{"formula": "Sr,Nb-codoped polar orthorhombic HfO2 (Pca2₁) with 3.12% Sr and 6.25% Nb on the cation sites", "case": "zero external stress, single Hf29Nb2SrO64 SQS cell, concerted ferroelectric switching via tetragonal geometry", "xc": "DFT-PBEsol", "remark": "not checked against measurements", "activation barrier for ferroelectric switching [meV per formula unit]": 62.6, "energy offset of the reversed-polarization state from the starting state, without dopant migration [meV per formula unit]": -5.7, "half the switched polarization along c [μC/cm²]": 54.3}
{"formula": "polar orthorhombic (Pca21) Hf0.5Zr0.5O2 with uncompensated vacancies on 1.56% of the O sites", "case": "(001) film at 0% biaxial strain, one quasi-random Hf16Zr16O63 cell, uniform polarization reversal with oxygen crossing the cation planes, through Pbcm", "xc": "DFT (LDA)", "remark": "not checked against measurements", "activation barrier for ferroelectric switching [meV per formula unit]": 135.9, "energy offset of the reversed-polarization state from the starting state, without dopant migration [meV per formula unit]": 0.0, "half the switched polarization along c [μC/cm²]": 65.7}
{"formula": "polar orthorhombic (Pca21) ZrO2", "case": "(011) film at -2% biaxial strain, uniform polarization reversal through the tetragonal structure", "xc": "HSE06 on r²SCAN+rVV10 geometries", "remark": "not checked against measurements", "activation barrier for ferroelectric switching [meV per formula unit]": 34.2}
{"formula": "wurtzite Al0.75Sc0.25N with Be on 8.33% of the cation sites and O on 8.33% of the anion sites", "case": "stress-free, one quasi-random Al32Sc12Be4N44O4 cell, uniform polarization reversal through the layered hexagonal structure", "xc": "DFT (r2SCAN)", "remark": "not checked against measurements", "activation barrier for ferroelectric switching [meV per formula unit]": 128.7, "energy offset of the reversed-polarization state from the starting state, without dopant migration [meV per formula unit]": 2.5, "half the switched polarization along c [μC/cm²]": 114.7}